Simulation summary

According to r2SCAN, an O atom (bonded to 2 In, 1 Ga and 1 Zn; 3.52 Å from the defect) at an O vacancy with one H 2.6 Å away (charge -1; as H on metal; the missing O was bonded to 3 In and 1 Zn; the metals nearest to the vacant site are Ga at 1.7 Å, In at 1.7 Å, In at 2.5 Å, In at 2.9 Å and Zn at 3.2 Å) in amorphous multicomponent oxide with In, Ga and Zn cations in a mole ratio of 4:1:1 (remark: such values missed their lab check; a learned potential made the glass; metals trap two of the electrons, and in HSE06 such forms are almost never as stable as charge +1) has a C_Q(¹⁷O) of -2.25 MHz and an EFG tensor asymmetry of 0.11. According to r2SCAN, an O atom (bonded to 4 Zn; 2.76 Å from the defect) at an O vacancy with one H 4.0 Å away (charge -1; as H on metal; the missing O was bonded to 4 Zn; the metals nearest to the vacant site are In at 1.9 Å, Zn at 2.0 Å, Zn at 2.0 Å, Zn at 2.0 Å and In at 3.2 Å) in In-Zn-O in the amorphous phase (In:Zn at. ratio 1:5) (remark: such values missed their lab check; a learned potential made the glass; it may ionize in a larger cell; metals trap two of the electrons, and in HSE06 such forms are almost never as stable as charge +1) has a C_Q(¹⁷O) of -2.15 MHz and an EFG tensor asymmetry of 0.70. At the r2SCAN with semicore states level, an O atom (bonded to 3 Ga at 1.83 to 1.89 Å) in amorphous multicomponent oxide with In, Ga and Zn cations in a mole ratio of 2:3:1 (quenched sample no. 8, free of defects) (remark: such values missed their lab check; a learned potential made the glass) shows a C_Q(¹⁷O) of 5.84 MHz. At the r2SCAN level, an O atom (bonded to 3 Ga; 2.81 Å from the defect) at an O vacancy holding two H (charge 0; as two H on metals; the missing O was bonded to 1 Ga and 3 Zn; nearest metals Zn at 1.7 Å, Zn at 2.0 Å, Ga at 2.3 Å, Zn at 2.9 Å and Ga at 3.2 Å) in amorphous multicomponent oxide with In, Ga and Zn cations in a mole ratio of 1:3:2 (remark: such values missed their lab check; a learned potential made the glass; the sign means little, as η is near 1) shows a C_Q(¹⁷O) of -3.65 MHz and an EFG tensor asymmetry of 0.97. According to LAK on r2SCAN geometries, an O atom (bonded to 1 In and 2 Ga at 1.90 to 2.18 Å) in amorphous multicomponent oxide with In, Ga and Zn cations in a mole ratio of 1:4:1 (quenched sample no. 5, free of defects) (remark: such values missed their lab check; a learned potential made the glass) has a C_Q(¹⁷O) of 4.16 MHz. At the LAK on r2SCAN geometries level, an O atom (bonded to 3 Ga at 1.88 to 1.95 Å) in Ga-Zn-O in the amorphous phase (Ga:Zn at. ratio 5:1) (quenched sample no. 4, free of defects) (remark: such values missed their lab check; a learned potential made the glass) shows a C_Q(¹⁷O) of 5.85 MHz. According to LAK on r2SCAN geometries, an O atom (bonded to 3 In and 1 Zn; 3.60 Å from the defect) at interstitial H (charge -1; as a hydroxyl; nearest metals Zn at 2.2 Å, In at 2.4 Å, In at 2.5 Å, In at 2.7 Å and In at 3.1 Å) in In-Zn-O in the amorphous phase (In:Zn at. ratio 5:1) (remark: such values missed their lab check; a learned potential made the glass; the structure isn't a minimum in HSE06; it may ionize in a larger cell; metals trap two of the electrons, and in HSE06 such forms are almost never as stable as charge +1; includes a lasting rearrangement of the glass) has a C_Q(¹⁷O) of 2.64 MHz. At the LAK on r2SCAN geometries level, an O atom (neighbours Zn at 1.96 Å (which has 4 O), Zn at 1.98 Å (4 O), Zn at 2.03 Å (4 O), In at 2.20 Å (5 O); 2.44 Å from the defect) at an O vacancy (charge 0; the missing O was bonded to 2 In and 2 Zn; nearest metals In at 1.6 Å, In at 1.9 Å, Zn at 2.3 Å, Zn at 2.7 Å and Zn at 2.9 Å) in amorphous multicomponent oxide with In, Ga and Zn cations in a mole ratio of 5:1:6 (remark: such values missed their lab check; a learned potential made the glass) shows a C_Q(¹⁷O) of 1.94 MHz and an EFG tensor asymmetry of 0.88. At the r2SCAN level, an O atom (bonded to 1 Ga and 3 Zn; 2.59 Å from the defect) at interstitial H (charge +1; as a hydroxyl; nearest metals Zn at 2.3 Å, Zn at 2.4 Å, Ga at 2.6 Å, Zn at 2.7 Å and Zn at 3.1 Å) in Ga-Zn-O in the amorphous phase (Ga:Zn at. ratio 1:2) (remark: such values missed their lab check; a learned potential made the glass; includes a lasting rearrangement of the glass; the sign means little, as η is near 1) shows a C_Q(¹⁷O) of 2.61 MHz and an EFG tensor asymmetry of 0.92. According to LAK on r2SCAN geometries, an O atom (bonded to 3 Ga and 1 Zn; to 2 Ga and 1 Zn without the defect; 2.71 Å from the defect) at an O vacancy with one H 2.6 Å away (charge -1; as H on metal; the missing O was bonded to 2 In and 2 Zn; the metals nearest to the vacant site are In at 1.6 Å, In at 2.0 Å, Zn at 2.2 Å, Zn at 2.3 Å and Ga at 3.4 Å) in underdense amorphous InGaZnO4 of density 5.24 g/cm³ (remark: such values missed their lab check; a learned potential made the glass; metals trap two of the electrons, and in HSE06 such forms are almost never as stable as charge +1) has a C_Q(¹⁷O) of 3.31 MHz. At the r2SCAN level, an O atom (bonded to 1 In, 2 Ga and 1 Zn; 2.46 Å from the defect) at an O vacancy holding one H (charge -1; as H on metal; the missing O was bonded to 2 In, 1 Ga and 1 Zn; nearest metals Zn at 1.8 Å, Ga at 2.0 Å, In at 2.2 Å, In at 2.6 Å and In at 3.3 Å) in amorphous multicomponent oxide with In, Ga and Zn cations in a mole ratio of 3:2:1 (remark: such values missed their lab check; a learned potential made the glass; it may ionize in a larger cell; metals trap two of the electrons, and in HSE06 such forms are almost never as stable as charge +1; includes a lasting rearrangement of the glass) shows a C_Q(¹⁷O) of 3.16 MHz and an EFG tensor asymmetry of 0.53. According to r2SCAN, an O atom (bonded to 4 In; 2.63 Å from the defect) at interstitial H (charge -1; as a hydroxyl; nearest metals Ga at 2.5 Å, Ga at 2.6 Å, In at 2.7 Å, In at 3.2 Å and Ga at 3.2 Å) in amorphous In-Ga oxide (In:Ga = 1:2) (remark: such values missed their lab check; a learned potential made the glass; metals trap two of the electrons, and in HSE06 such forms are almost never as stable as charge +1) has a C_Q(¹⁷O) of -3.15 MHz and an EFG tensor asymmetry of 0.55.